Computed values

Formula, Space group, Theory, Result
BeSnAsP, Cc, "the study of doping limits (r2SCAN+rVV10, against HSE06's band edges)", E_CBM − E_pin for n-type doping 0.14 eV; VBM-referenced Fermi energy at the hole-doping limit -0.22 eV
K₂PbO₃, #36, "the study of doping limits (r2SCAN, against HSE06's band edges)", E_CBM − E_pin for n-type doping -0.73 eV
K₄CdV₅O₁₅Cl, #75, "the study of doping limits (r2SCAN, against HSE06's band edges)", E_CBM − E_pin for n-type doping 0.06 eV
LuAG (Lu₃Al₅O₁₂), -, "the study of doping limits (r2SCAN, against HSE06's band edges)", E_CBM − E_pin for n-type doping 0.31 eV; VBM-referenced Fermi energy at the hole-doping limit 0.83 eV
Cd4GeS6, Cc, "the study of doping limits (r2SCAN, against HSE06's band edges)", E_CBM − E_pin for n-type doping -0.09 eV; VBM-referenced Fermi energy at the hole-doping limit 0.82 eV
ScSbTe₃, #62, "the study of doping limits (r2SCAN+rVV10, against HSE06's band edges)", E_CBM − E_pin for n-type doping 0.24 eV; VBM-referenced Fermi energy at the hole-doping limit -0.21 eV